Calculations on a sheet of SiSbSe3 with HISS+SOC yield an ionization potential (IP) of 5.99 eV. Calculations on the (100) surface of AgInGeO4 (space group I-4) (8.1 Å film) with DFT (LDA) yield an electron affinity of 6.22 eV. Calculations on In$_{\mathrm{Ba}}^{0}$ in Ba$_2$Ag$_4$InSn$_3$ (space group P-4m2, no. 115) (30 atoms per supercell) with DFT (r2SCAN) yield a N(E) within ~0.4 eV of E$_F$ of 0.475 states/eV per atom. With DFT (LDA), we obtain for a (0001) film of Ni2Sn3 (about 12 Å thick) a workfunction of 4.15 eV. With DFT (LDA), we obtain for the Rh$_5$Sn(010) surface (space group C2/m, no. 12) (thickness t = 5.8 Å) a workfunction of 5.25 eV. As measured, undoped Ga0.75In0.25Sb (alloy, F-43m) has a band gap of 0.5 eV (polycrystal, 300 K, electrical and optical). With M05-2X, we obtain for Ga$_{\mathrm{In}}^{0}$ in InGa$_3$Sb$_4$ (space group P3m1, no. 156) (32 atoms per supercell) a calculated widest gap in the density of states around E$_F$ of 2.668 eV and a calculated HOMO-LUMO gap of 2.668 eV. Calculations on Sn$_{\mathrm{P}}$ (next to 3 Ga and 1 In) in In$_4$Ga$_4$P$_3$As$_5$ (space group P3m1, no. 156) (substituted fraction x = 1/9) with r2SCAN+D3(BJ)-ATM yield a ΔE$_{sub}$ of 1.44 eV. With DFT (r2SCAN), we obtain for Sc$_{\mathrm{Zr}}$ in Zr$_3$Au$_2$Al (space group Fd-3m, no. 227) (substituted fraction x = 1/12) a ΔE$_{sub}$ of -0.44 eV.